1. HfB2 (P6/mmm), AlB2 structure, sheared on the (0001) plane in the [2-1-10] direction, all other stresses zero: DFT (r2SCAN) (remark: this method missed its lab check) theoretical shear strength at the first true-stress peak 44.3 GPa, theoretical strength as a fraction of the shear modulus (τth/μ) 0.163
2. PdSi (Pnma), MnP-type, b < a < c, (001)[010] shear, all other stress components relaxed: DFT-PBEsol (remark: the same calculation in r2SCAN missed its lab check; the structure may change to another form before the highest stress; in r2SCAN an instability sets in before the peak) theoretical shear strength at the first true-stress peak 8.78 GPa
3. TaAl3 (I4/mmm), D022 structure, under a constant hydrostatic pressure of 8 GPa, in shear on (001) along [010], other stresses relaxed, stress and strain counted from the hydrostatic state: RPBE (remark: not checked against measurements; in r2SCAN an instability sets in before the peak) theoretical shear strength at the first true-stress peak 20.0 GPa, engineering shear strain at peak shear stress 28 %
4. WC (P-6m2), WC structure, sheared on the (11-22) plane in the [-1-123] direction, all other stresses zero: RPBE (remark: the same calculation in r2SCAN missed its lab check) theoretical shear strength at the first true-stress peak 71.5 GPa
5. GaAs (F-43m), periodically ordered alloy containing 1 P_As per 8 As lattice sites, cell formula Ga8As7P, SG F-43m, charge 0, shear plane (111), shear direction [11-2], other σij = 0: RPBE (remark: not checked against measurements; earlier instabilities weren't tested) theoretical shear strength at the first true-stress peak 5.43 GPa, engineering shear strain at peak shear stress 31.5 %, change in ideal shear strength relative to the pure host 2.4 %
6. PtAl2 (Fm-3m), fluorite-type, (001)[110] shear at a fixed equitriaxial tension of 2 GPa, other stresses relaxed, stresses and strains counted from the hydrostatic state: DFT (r2SCAN) (remark: not checked against measurements; in r2SCAN an instability sets in before the peak) theoretical shear strength at the first true-stress peak 16.8 GPa, engineering shear strain at peak shear stress 42 %
7. Rh (Fm-3m), sheared along [1-10] on (110), cell otherwise free to relax: RPBE (remark: the same calculation in r2SCAN missed its lab check; in r2SCAN an instability sets in before the peak) theoretical shear strength at the first true-stress peak 16.9 GPa
8. CuBe (Pm-3m), sheared along [001] on (110), cell otherwise free to relax: DFT-PBEsol (remark: the same calculation in r2SCAN missed its lab check; in r2SCAN an instability sets in before the peak) theoretical shear strength at the first true-stress peak 18.0 GPa
9. CdTe (F-43m), in shear on (001) along [110], other stresses relaxed: HSE06 on r2SCAN geometries (remark: the same calculation in r2SCAN missed its lab check) theoretical shear strength estimated at the r2SCAN peak-stress strain 4.83 GPa